Within r²SCAN-D4//rev-vdW-DF2, solid Sr(C13H25N2)2 (C13H25N2 has SMILES CC(=CC(C)=NC(C)(C)C)[N-]C(C)(C)C) (molecular crystal, SG P21/c, 4 f.u./primitive cell) (remark: the same calculation in rev-vdW-DF2 missed its lab check on differences between like compounds) is found to have a static-lattice sublimation energy of 129.3 kJ mol⁻¹, a sublimation enthalpy at 298 K, estimated as the static lattice energy magnitude minus 2RT of 124.3 kJ mol⁻¹ and a D4 dispersion contribution to the static sublimation energy of 95.7 kJ mol⁻¹. the sublimation Mg2(hmds)2(C7H12N3)2(s) → Mg2(hmds)2(C7H12N3)2(g) (C7H12N3 has SMILES C1CN=C2[N-]CCCN2C1) (molecular crystal, space group Pbca, 4 formula units per primitive cell, an ordered model of a disordered crystal) was studied in rev-vdW-DF2 (remark: this method missed its lab check on differences between like compounds; this functional's sublimation energies depend on the pseudopotentials), where its static-lattice sublimation energy equals 198.3 kJ mol⁻¹, its sublimation enthalpy at 298 K, estimated as the static lattice energy magnitude minus 2RT equals 193.3 kJ mol⁻¹, its static sublimation energy without molecular relaxation equals 206.6 kJ mol⁻¹ and its molecular relaxation energy (gas-phase minimum minus isolated molecule at its crystal geometry) equals -8.4 kJ mol⁻¹. solid-phase Be4(NO3)6O (P3 molecular crystal, primitive cell of 3 formula units) was studied in rev-vdW-DF2 (remark: this method missed its lab check on differences between like compounds; this functional's sublimation energies depend on the pseudopotentials), where its static-lattice sublimation energy equals 118.6 kJ mol⁻¹, its ΔH_sub(298 K) equals 113.8 kJ mol⁻¹, its static sublimation energy without molecular relaxation equals 122.6 kJ mol⁻¹ and its molecular relaxation energy (gas-phase minimum minus isolated molecule at its crystal geometry) equals -4.0 kJ mol⁻¹. solid Ru(C20H28) (C20H28 has SMILES CC(C)(C)C([c-]1cccc1)C([c-]1cccc1)C(C)(C)C) (molecular crystal, space group Pbca, 8 formula units per primitive cell) was studied in r²SCAN-D4//rev-vdW-DF2 (remark: the same calculation in rev-vdW-DF2 missed its lab check on differences between like compounds), where its static-lattice sublimation energy equals 113.0 kJ mol⁻¹, its sublimation enthalpy at 298 K, estimated as the static lattice energy magnitude minus 2RT equals 108.1 kJ mol⁻¹ and its D4 dispersion contribution to the static sublimation energy equals 75.9 kJ mol⁻¹. solid Hf(iPr-amd)2Cl2 (molecular crystal, sp. gr. P21/c, Z(primitive) = 8, assumed isotypic with the Zr analogue) was studied in rev-vdW-DF2 (remark: this method missed its lab check on differences between like compounds; this functional's sublimation energies depend on the pseudopotentials), where its static-lattice sublimation energy equals 140.1 kJ mol⁻¹, its sublimation enthalpy at 298 K, estimated as the static lattice energy magnitude minus 2RT equals 135.2 kJ mol⁻¹, its static sublimation energy without molecular relaxation equals 154.4 kJ mol⁻¹ and its molecular relaxation energy (gas-phase minimum minus isolated molecule at its crystal geometry) equals -14.3 kJ mol⁻¹. solid Pb(C4H10NS)2 (C4H10NS has SMILES CN(C)CC[S-]) (molecular crystal, space group P212121, 4 formula units per primitive cell, an ordered model of a disordered crystal) was studied in r²SCAN+rVV10//rev-vdW-DF2 (remark: the same calculation in rev-vdW-DF2 missed its lab check on differences between like compounds), where its static-lattice sublimation energy equals 133.3 kJ mol⁻¹ and its ΔH_sub(298 K) equals 129.7 kJ mol⁻¹. Within r²SCAN+rVV10//rev-vdW-DF2, solid Cr(C6H9)(C5H5)(CO)2 (C6H9 has SMILES C1=CCCC[CH-]1) (molecular crystal, SG P21/c, 4 f.u./primitive cell) (remark: the same calculation in rev-vdW-DF2 missed its lab check on differences between like compounds) is found to have a static-lattice sublimation energy of 110.2 kJ mol⁻¹ and a ΔH_sub(298 K) of 104.9 kJ mol⁻¹. solid Fe(C13H9)(C5H5) (C13H9 has SMILES c1ccc2c(c1)cc1cccc[c-]12) (molecular crystal, space group Cmc21, 2 formula units per primitive cell) was studied in r²SCAN+rVV10//rev-vdW-DF2 (remark: the same calculation in rev-vdW-DF2 missed its lab check on differences between like compounds), where its static-lattice sublimation energy equals 115.8 kJ mol⁻¹ and its ΔH_sub(298 K) equals 110.0 kJ mol⁻¹. solid Fe2(C3H6Se2)(CO)6 (C3H6Se2 has SMILES [Se-]CCC[Se-]) (molecular crystal, space group P21, 2 formula units per primitive cell, an ordered model of a disordered crystal) was studied in rev-vdW-DF2 (remark: this method missed its lab check on differences between like compounds; this functional's sublimation energies depend on the pseudopotentials), where its static-lattice sublimation energy equals 106.9 kJ mol⁻¹, its ΔH_sub(298 K) equals 102.3 kJ mol⁻¹, its static sublimation energy without molecular relaxation equals 108.7 kJ mol⁻¹ and its molecular relaxation energy (gas-phase minimum minus isolated molecule at its crystal geometry) equals -1.8 kJ mol⁻¹. solid Mg(C12H27N2Si)2 (C12H27N2Si has SMILES CC(C)(C)[N-][Si](C)(C)CN1CCCCC1) (molecular crystal, space group P21/c, 4 formula units per primitive cell) was studied in r²SCAN+rVV10//rev-vdW-DF2 (remark: the same calculation in rev-vdW-DF2 missed its lab check on differences between like compounds), where its static-lattice sublimation energy equals 158.6 kJ mol⁻¹ and its sublimation enthalpy at 298 K, estimated as the static lattice energy magnitude minus 2RT equals 153.7 kJ mol⁻¹. Within rev-vdW-DF2, the sublimation 1/2 Hf2(C7H17N2O)2(OEt)6(s) → HfC13H32N2O4(g) (C7H17N2O has SMILES CN(C)CC([O-])CN(C)C) (ordered model of a disordered molecular solid, space group P-1, 2 formula units in the primitive cell, assumed isostructural with the titanium analog) (remark: this method missed its lab check on differences between like compounds; this functional's sublimation energies depend on the pseudopotentials) is found to have a static-lattice sublimation energy of 180.5 kJ mol⁻¹ and a sublimation enthalpy at 298 K, estimated as the static lattice energy magnitude minus 2RT of 175.5 kJ mol⁻¹. Within r²SCAN+rVV10//rev-vdW-DF2, solid C18H45B3N6 (SMILES CC(C)N(B1NB(N(C(C)C)C(C)C)NB(N(C(C)C)C(C)C)N1)C(C)C) (molecular crystal, space group Cc, 2 formula units per primitive cell) (remark: the same calculation in rev-vdW-DF2 missed its lab check on differences between like compounds) is found to have a static-lattice sublimation energy of 140.7 kJ mol⁻¹ and a ΔH_sub(298 K) of 138.4 kJ mol⁻¹. Within rev-vdW-DF2, solid Cd(C6H16N2)(hfac)2 (C6H16N2 has SMILES CCN(CC)CCN) (molecular crystal, space group Pbca, 8 formula units per primitive cell, an ordered model of a disordered crystal) (remark: this method missed its lab check on differences between like compounds; this functional's sublimation energies depend on the pseudopotentials) is found to have a static-lattice sublimation energy of 160.6 kJ mol⁻¹, a sublimation enthalpy at 298 K, estimated as the static lattice energy magnitude minus 2RT of 155.6 kJ mol⁻¹, a static sublimation energy without molecular relaxation of 175.7 kJ mol⁻¹ and a molecular relaxation energy (gas-phase minimum minus isolated molecule at its crystal geometry) of -15.1 kJ mol⁻¹. Within rev-vdW-DF2, the sublimation 2 BeCl2(s) → Be2Cl4(g) (framework structure, space group I41/acd, 16 formula units per primitive cell) (remark: this method missed its lab check on differences between like compounds; this functional's sublimation energies depend on the pseudopotentials) is found to have a static-lattice sublimation energy of 168.2 kJ mol⁻¹ and a ΔH_sub(298 K) of 164.3 kJ mol⁻¹. solid Mn(C7H11)(CO)3 (C7H11 has SMILES C=C(C)[CH-]C(=C)C) (molecular crystal, SG P21/m, 2 f.u./primitive cell) was studied in PBE0-D4//rev-vdW-DF2 (remark: the same calculation in rev-vdW-DF2 missed its lab check on differences between like compounds), where its static-lattice sublimation energy equals 77.6 kJ mol⁻¹, its ΔH_sub(298 K) equals 72.5 kJ mol⁻¹ and its D4 dispersion contribution to the static sublimation energy equals 84.7 kJ mol⁻¹. solid Ga(C5H15N2Si)3 (C5H15N2Si has SMILES CN(C)[N-][Si](C)(C)C) (molecular crystal, space group P-1, 4 formula units per primitive cell, hypothetical packing copied from the In analogue) was studied in r²SCAN+rVV10//rev-vdW-DF2 (remark: the same calculation in rev-vdW-DF2 missed its lab check on differences between like compounds), where its static-lattice sublimation energy equals 132.4 kJ mol⁻¹ and its sublimation enthalpy at 298 K, estimated as the static lattice energy magnitude minus 2RT equals 127.4 kJ mol⁻¹.